First-principles data

compound & system & functional & remark & result \\
\hline
Sc-doped wurtzite GaN with Sc on 8.33% of cation sites & single-domain (0001) epitaxial film, -2% biaxial strain, alloy modeled by one Ga44Sc4N48 SQS & r2SCAN meta-GGA & not checked against measurements & e33 piezoelectric coefficient 0.60 C/m²; e31 piezoelectric coefficient -0.60 C/m²; e15 piezoelectric coefficient -0.39 C/m²; e31,f piezoelectric coefficient of a substrate-clamped film -0.77 C/m² \\
B-doped wurtzite GaN with B on 8.33% of cation sites & single-domain (0001) epitaxial film, -2% biaxial strain, alloy modeled by one Ga44B4N48 SQS & DFT (PBEsol) & not checked against measurements & e33 piezoelectric coefficient 0.33 C/m²; e31 piezoelectric coefficient -0.60 C/m²; e15 piezoelectric coefficient -0.38 C/m²; e31,f piezoelectric coefficient of a substrate-clamped film -0.68 C/m² \\
polar orthorhombic (Pca21) HfO2 with Sb on 18.8% of the cation sites and compensating vacancies on 4.69% of the O sites & stress-free, one quasi-random Hf26Sb6O61 cell, single domain, axis 1 the long one and 3 along the polarization as counted from fluorite & r2SCAN meta-GGA & not checked against measurements & e33 piezoelectric coefficient -1.07 C/m²; e31 piezoelectric coefficient -2.11 C/m²; e32 piezoelectric coefficient -1.44 C/m²; e15 piezoelectric coefficient -0.53 C/m²; e24 piezoelectric coefficient 0.32 C/m² \\
Yb-doped wurtzite GaN with Yb on 25% of cation sites & stress-free, Ga36Yb12N48 SQS supercell, one configuration, monodomain & r²SCAN+rVV10 & not checked against measurements & e33 piezoelectric coefficient 1.60 C/m²; e31 piezoelectric coefficient -0.59 C/m²; e15 piezoelectric coefficient -0.31 C/m²; e31,f piezoelectric coefficient of a substrate-clamped film -1.34 C/m² \\
w-AlN:Sc with Sc at 50% of cation sites, located in every other (0001) cation plane & no applied stress or strain, Al24Sc24N48 cell, mono-domain & r²SCAN+rVV10 & functionals disagree widely & e33 piezoelectric coefficient 1.94 C/m² \\
wurtzite Al0.67Sc0.33N co-doped with Ca (4.17% of cation sites) and Si (4.17% of cation sites) & stress-free, Al28Sc16Si2Ca2N48 SQS supercell, one configuration, monodomain & DFT (PBEsol) & not checked against measurements & e33 piezoelectric coefficient 2.49 C/m²; e31 piezoelectric coefficient -0.68 C/m²; e15 piezoelectric coefficient -0.29 C/m²; e31,f piezoelectric coefficient of a substrate-clamped film -2.41 C/m² \\
Hf0.5Zr0.5O2:Dy (Pca2₁, 6.25% cation-site substitution, 1.56% of O sites vacant for charge balance) & σ = 0, Hf15Zr15Dy2O63 SQS (one configuration), monodomain, direction 1 = longest axis, direction 3 = +P defined from the fluorite structure & DFT (PBEsol) & not checked against measurements & e33 piezoelectric coefficient -1.35 C/m²; e31 piezoelectric coefficient -1.25 C/m²; e32 piezoelectric coefficient -1.50 C/m²; e15 piezoelectric coefficient -0.19 C/m²; e24 piezoelectric coefficient 0.69 C/m² \\
polar orthorhombic (Pca21) Hf0.5Zr0.5O2 with Gd on 6.25% of the cation sites and Ta on 6.25% of the cation sites & σ = 0, Hf14Zr14Gd2Ta2O64 SQS (one configuration), monodomain, direction 1 = longest axis, direction 3 = +P defined from the fluorite structure & HSE06 hybrid DFT & not checked against measurements & e33 piezoelectric coefficient -1.41 C/m²; e31 piezoelectric coefficient -2.09 C/m²; e32 piezoelectric coefficient -1.60 C/m²; e15 piezoelectric coefficient -0.33 C/m²; e24 piezoelectric coefficient 0.61 C/m² \\
HfO2:Y (Pca2₁, 6.25% cation-site substitution, 1.56% of O sites vacant for charge balance) & Hf30Y2O63 SQS (one configuration), (111) film, in-plane strain +2% biaxial, single domain, long axis labelled 1, polarization axis labelled 3 with its sense taken from the fluorite parent & DFT (PBEsol) & not checked against measurements & e33 piezoelectric coefficient -1.30 C/m²; e31 piezoelectric coefficient -2.31 C/m²; e32 piezoelectric coefficient -1.66 C/m²; e15 piezoelectric coefficient -0.38 C/m²; e24 piezoelectric coefficient 0.67 C/m² \\
polar o-phase (Pca21) ZrO2 containing uncompensated O vacancies at a site concentration of 1.56% & Zr32O63 supercell, -2% biaxial strain in the (111) film plane, monodomain, long axis in direction 1 and fluorite-referenced polarization in direction 3 & r2SCAN meta-GGA & not checked against measurements & e33 piezoelectric coefficient -2.13 C/m²; e31 piezoelectric coefficient -1.38 C/m²; e32 piezoelectric coefficient -2.00 C/m²; e15 piezoelectric coefficient -0.16 C/m²; e24 piezoelectric coefficient 0.77 C/m² \\
orthorhombic Pca2₁ ZrO2 & (101) thin film under 0% epitaxial strain, equal biaxial, single-domain, Cartesian 1 along the longest lattice vector, 3 along +P with fluorite as the zero of polarization & DFT (PBEsol) & not checked against measurements & e33 piezoelectric coefficient -1.56 C/m²; e31 piezoelectric coefficient -1.57 C/m²; e32 piezoelectric coefficient -1.80 C/m²; e15 piezoelectric coefficient -0.26 C/m²; e24 piezoelectric coefficient 0.78 C/m² \\
La-doped wurtzite Al0.67Sc0.33N with La on 16.7% of cation sites & single-domain (0001) epitaxial film, +1% biaxial strain, alloy modeled by one Al24Sc16La8N48 SQS & r²SCAN+rVV10 & not checked against measurements & e33 piezoelectric coefficient 2.28 C/m²; e31 piezoelectric coefficient -0.67 C/m²; e15 piezoelectric coefficient -0.43 C/m²; e31,f piezoelectric coefficient of a substrate-clamped film -2.04 C/m² \\
Pca2₁ Hf0.5Zr0.5O2 with 6.25% Ti on the cation sites & Hf15Zr15Ti2O64 SQS (one configuration), (001) film, in-plane strain -1% biaxial, single domain, long axis labelled 1, polarization axis labelled 3 with its sense taken from the fluorite parent & r²SCAN+rVV10 & not checked against measurements & e33 piezoelectric coefficient -1.30 C/m²; e31 piezoelectric coefficient -1.65 C/m²; e32 piezoelectric coefficient -1.88 C/m²; e15 piezoelectric coefficient -0.25 C/m²; e24 piezoelectric coefficient 0.80 C/m² \\
In-doped wurtzite AlN with In on 41.7% of cation sites & stress-free, Al28In20N48 SQS supercell, one configuration, monodomain & r2SCAN meta-GGA & not checked against measurements & e33 piezoelectric coefficient 1.24 C/m²; e31 piezoelectric coefficient -0.57 C/m²; e15 piezoelectric coefficient -0.38 C/m²; e31,f piezoelectric coefficient of a substrate-clamped film -0.96 C/m² \\
polar orthorhombic (Pca21) HfO2 & (101) film at 0% biaxial strain, single domain, axis 1 the long one and 3 along the polarization as counted from fluorite & DFT (PBEsol) & not checked against measurements & e33 piezoelectric coefficient -1.34 C/m²; e31 piezoelectric coefficient -1.53 C/m²; e32 piezoelectric coefficient -1.40 C/m²; e15 piezoelectric coefficient -0.23 C/m²; e24 piezoelectric coefficient 0.68 C/m² \\
Lu-doped wurtzite AlN with Lu on 16.7% of cation sites & single-domain (0001) epitaxial film, +3% biaxial strain, alloy modeled by one Al40Lu8N48 SQS & DFT-LDA & not checked against measurements & e33 piezoelectric coefficient 2.84 C/m²; e31 piezoelectric coefficient -0.66 C/m²; e15 piezoelectric coefficient -0.15 C/m²; e31,f piezoelectric coefficient of a substrate-clamped film -2.30 C/m² \\